First-principles data

Compound & System & Method & Nearest-neighbour Sr–S distance [angstrom] & Sheet distortion energy (E$_{dist}$) [eV] \\
\hline
one Sr atom on free-standing monolayer 1H-MoS2 with O in place of both S atoms of one column & at the transition state for passing through & r2SCAN+rVV10 & 2.99 & 7.66 \\